* TiOs3Be8 (space group P3m1): r²SCAN ħω_p 3.73 eV, r.m.s. Fermi speed 3.76 ×10⁵ m/s, λ × ρ_0 14.1 ×10⁻¹⁶ Ω m², minimum plasma energy ħω_p 2.91 eV, maximum plasma frequency 4.08 eV, electrical resistivity times electron mean free path (ρ·λ) for transport along the best axis 11.9 ×10⁻¹⁶ Ω m²
* Ba6RhPtAg intermetallic (space group P-31c, No. 163): r²SCAN Ba 5d PDOS at E_F (states/eV/Ba atom) 0.54, Rh 4d PDOS at E_F (states/eV/Rh atom) 0.11, Pt 5d PDOS at E_F (states/eV/Pt atom) 0.041, Ag 4d PDOS at E_F (states/eV/Ag atom) 0.010
* lanthanum lutetium selenide La2LuSe3 (space group P-3m1, No. 164): r²SCAN+rVV10 Se 4p PDOS per atom integrated over occupied states 4.5, occupied Se 4p band centre relative to E_F -4.81 eV
* manganese monogermanide (space group P6_3/mmc, No. 194): r²SCAN ε″ (interband, 3 eV) 11, ε″ (interband, 5 eV) 9.1
* CaYIn intermetallic (space group P6_3/mmc, No. 194): r²SCAN ħω_p 1.70 eV, r.m.s. Fermi speed 4.74 ×10⁵ m/s, λ × ρ_0 84.5 ×10⁻¹⁶ Ω m², minimum plasma energy ħω_p 1.52 eV, maximum plasma frequency 2.00 eV, electrical resistivity times electron mean free path (ρ·λ) for transport along the best axis 67.3 ×10⁻¹⁶ Ω m²
* C15H14O4S (space group P-1): r²SCAN+rVV10 effective mass m_n* for electrons 8° away from the a axis 13 mₑ, effective mass of electrons at an angle of 18° to [101] 30 mₑ
* ordered Ga1.5Al0.5O3 (space group P-1, No. 2): r²SCAN shifted to the HSE06 gap zero-frequency electronic refractive index 1.82, ε_inf 3.30, refractive index n (λ = 589 nm) 1.84, double refraction at long wavelengths 0.018, Δn(589 nm) 0.016, constringence 50
* Mg2Au3Zn4 intermetallic (space group C2/m, No. 12): r²SCAN Mg-site V_zz 1.54 ×10²¹ V/m², electric field gradient asymmetry η at the magnesium nucleus 0.02, modulus of the magnesium nuclear quadrupole coupling e²Qq/h 7.41 MHz, highest ν_NQR(Mg) 2.22 MHz
* Co3Ni12Pt intermetallic (space group P4/mmm, No. 123): r²SCAN logarithmic volume derivative of the magnetic moment 0.52, B 216 GPa
* iridium copper boride Ir2CuB2 (space group I4/mmm, No. 139): r²SCAN formation enthalpy -0.2 eV/atom
* RhPtGa4 (space group P4/mmm): r²SCAN density of states at the Fermi level with spin-orbit coupling 0.39 per eV per atom
* Mg5Ag6Ge (space group Immm): r²SCAN optical dielectric constant (real part, 633 nm) -18, ε_2 at 633 nm 19